DFT results

| Formula | Case | Functional | Remark | Result |
|---|---|---|---|---|
| Sn substituted for Cu at the (211) twin boundary of the θ phase CuAl$_{2}$ | boundary loaded with 1.36 solute atoms per nm² | r2SCAN | may include another fault beside the boundary; a lower, rearranged form isn't counted | shortest Sn-Cu distance 2.48 Å; shortest Sn-Al distance 2.74 Å; expansion normal to the boundary, relative to the clean one 0.15 Å |
| solid Lu(phen)(acac)3 | molecular crystal, space group P21/c, 4 formula units per primitive cell, hypothetical packing copied from the Er analogue | PBE0-D4//rev-vdW-DF2 | the same calculation in rev-vdW-DF2 missed its lab check on differences between like compounds | static sublimation energy (no vibrations) 179.8 kJ/mol; sublimation enthalpy at 298 K (estimated as the static energy minus 2RT) 174.9 kJ/mol; D4 dispersion part of the static sublimation energy 172.6 kJ/mol |